Calculated properties

We ran MS-B86bl on the (100) surface plane of PdPtGe (P4/nmm, tetragonal) (film 7.7 angstroms in thickness) and found that its work function φ is 4.6 eV.